{"compound": "LaNiAs2", "space_group": "P4/nmm", "method": "optB88-vdW", "density of states within about 0.2 eV of the Fermi level [states/eV per atom]": 0.703}